First-principles data

Within ωB97M-V//r2SCAN+rVV10, SiH2I2 adsorbed on amorphous Si3N4 with 4.3 NH2 and 4.3 NH per nm² (coverage 0.86 per nm², intact) (remark: not checked against measurements; partly dissociated, with a bond stretched by over 18%; one small patch, and a learned potential made the glass; the surface is metastable, as it has a lower form) is found to have an adsorbate binding energy E_b (more negative = stronger binding) of -1.13 eV. CH3Cl on Al/Rh-terminated RhAl(110) was studied in r2SCAN+rVV10//rev-vdW-DF2 (remark: the same calculation in rev-vdW-DF2 missed its lab check), where its adsorption energy ΔE_ads (exothermic negative) equals -0.60 eV and its E_f [CH4(g)/HCl(g)/H2(g) reference] equals 0.34 eV. NO(ads) on Cu(111) was studied in optB88-vdW//rev-vdW-DF2 (remark: the same calculation in rev-vdW-DF2 missed its lab check), where its adsorption energy ΔE_ads (exothermic negative) equals -1.20 eV and its E_f [NH3(g)/H2O(g)/H2(g) reference] equals 2.90 eV. Within ωB97M-V//r2SCAN+rVV10, Pt(MeCp)Me3 adsorbed on bare β-Ga2O3(010) (coverage 0.73 per nm², intact) (remark: not checked against measurements; partly dissociated, with a bond stretched by over 18%; the surface is metastable, as it has a lower form) is found to have an adsorbate binding energy E_b (more negative = stronger binding) of -1.57 eV. Within RPA@PBEsol//r2SCAN+rVV10, H2S on clean α-Al2O3(0001) (coverage 0.73 per nm², intact) (remark: at best metastable, as a reacted form is lower in r2SCAN+rVV10) is found to have an adsorbate binding energy E_b (more negative = stronger binding) of -0.82 eV. 3-hexyne adsorbed on amorphous SiO2 with 4.1 Si-CH3 per nm² (coverage 0.69 per nm², intact) was studied in ωB97M-V//r2SCAN+rVV10 (remark: not checked against measurements; one small patch, and a learned potential made the glass; at best metastable, as a reacted form is lower in r2SCAN+rVV10), where its adsorbate binding energy E_b (more negative = stronger binding) equals -0.73 eV. CH3CH2CH2CH3 on Al/Ir-terminated IrAl(110) was studied in optB88-vdW//rev-vdW-DF2 (remark: the same calculation in rev-vdW-DF2 missed its lab check), where its adsorption energy ΔE_ads (exothermic negative) equals -0.50 eV and its reaction energy of formation from gaseous CH4 and gaseous H2 equals 1.46 eV. CH2CHCCH adsorbed on Si-terminated PtSi(011) (axes b < a < c) was studied in RPBE//rev-vdW-DF2 (remark: the same calculation in rev-vdW-DF2 missed its lab check), where its adsorption energy ΔE_ads (exothermic negative) equals -2.11 eV and its reaction energy of formation from gaseous CH4 and gaseous H2 equals 5.01 eV.